Calculated properties

With MACE-MPA-0+D3(BJ) (machine-learned potential), we obtain for MgGeAs₂O₈ (space group #12) an energy of formation of -1.8 eV per atom.